DFT results

| compound | system | theory | remark | Bader charge of Cu (ground state) [e] | Bader charge of Cu (with the core hole, counting its charge) [e] |
|---|---|---|---|---|---|
| clean Cu(111) | surface Cu atom (bonded to 9 Cu, and to W of the adsorbate; level with the adsorbate-free surface's top heavy atom) beside reacted W(CO)6 (split into C5O5W (on Cu) and CO (on Cu)), θ = 1.14 nm⁻² | r²SCAN on r²SCAN+rVV10 geometries | other products may be lower | -0.07 | 0.43 |